First-principles data

ScMnGe in P-62m by HISS -> mean atomic volume 18.3 Å³/atom
Ti3Co2NiSi3 in Cm, No. 8 by DFT-r2SCAN -> E_form -0.35 eV per atom
Nb5B6 in Cmmm, -0.5% biaxial strain in the (001) plane by MACE-MPA-0 (machine-learned potential) -> energy difference ΔE with respect to the unstrained lattice 1.046 meV per atom, average in-plane stress (tensile positive) -3.062 GPa
Ba2SrIrSe6 in Fm-3m, No. 225 by r2SCAN+SOC (remark: doubtful: a missing or small moment may come from starting with too little spin, or none) -> average DOS within approximately ±0.2 eV of the Fermi level 1.056 states/eV per atom
LiBSe2 in I-42d, No. 122, under uniaxial strain of -0.5% in the [001] direction by MS0 -> calculated minimum direct band gap 2.659 eV
GaAlSTeSe in P1, -0.5% biaxial strain in the (100) plane by DFT-PBEsol -> calculated bandgap 1.77 eV
VS in P63mc, No. 186, 90° spiral spin structure by DFT-PBEsol -> average DOS within approximately ±0.4 eV of the Fermi level 0.919 states/eV per atom, maximum local spin moment 1.963 μ_B, energy relative to the ferromagnetically initialized solution -4.615 meV per V atom
Mg3Sn4GeO8 in Pm, No. 6, P = 4.5 GPa by rev-vdW-DF2 -> mean atomic volume 14.9 Å³/atom
CdBAsO5 in P3121 by HSE12s -> calculated minimum direct band gap 3.996 eV
SrCu2O2 in I41/amd, No. 141 by DFT (LDA) (remark: doubtful: the result may owe much to the strain of another method's geometry) -> average electron effective mass 1.35 m_e
ZrO2 in Pca21, No. 29, under +3% shear between [010] and [100] by BLYP -> hole conductivity effective mass (directional harmonic mean) 2.012 m_e
3R-AgGaO2, uniaxial strain ∥ [0001]: +1.6%, transverse dimensions constant by WC -> average electron effective mass 0.29 m_e
Ta3Co4Ge2Si2 in Immm, No. 71 by r2SCAN+rVV10 -> mean atomic volume 13.1 Å³/atom
TaC in P-62m, No. 189, biaxially strained by -3% in the (10-10) plane, cell otherwise fixed by LAK -> average DOS within approximately ±0.2 eV of the Fermi level 0.508 states/eV per atom
Sn2S3Se in C2/m, +2% biaxial strain in the (001) plane, other dimensions held by r2SCAN+rVV10 -> calculated minimum direct band gap 1.224 eV
PbAg2SnS4 in I222, No. 23, starting from the I222 structure, form 1 by DFT-PBEsol -> mean atomic volume 22.7 Å³/atom